Calculations on water-induced Mo–O bond scission in aqueous MoO2(OH)-OMoO2OH (a molecular model of MoO3) (extra explicit H2O: 3, medium: pure water, reaction: hydrolysis) with ωB97M-V/SMD//B3LYP-D4 (remark: this method missed its lab check; in ωB97M-V/SMD it lies below a neighboring minimum, so is no barrier from that side; includes the metal's uptake of water; the metal may hold too few waters; forms with a further bridge, which can be much lower, were left out) yield a G(TS) − ΣG(isolated reactants) for Mo–O bond cleavage at 25 °C of 24.6 kJ/mol.